{"compound": "hexagonal C2 Hf1 Si1", "space_group": "P6_3mc", "method": "GLLB-SC", "calculated energy gap [eV]": 2.13}
{"compound": "trigonal Mg2 O3 Zn1", "space_group": "P-3m1", "system": "ε_[0001] = +2%, uniaxial", "method": "mBJ", "calculated energy gap [eV]": 4.68}
{"compound": "rhombohedral C2 Ga1 V1", "space_group": "R3m", "method": "r2SCAN meta-GGA", "calculated energy gap [eV]": 0.63}
{"compound": "monoclinic As2 Br2 Pt1 Ta1", "space_group": "Pm", "system": "ε_[010] = +1%, uniaxial", "method": "rev-vdW-DF2", "calculated energy gap [eV]": 0.00}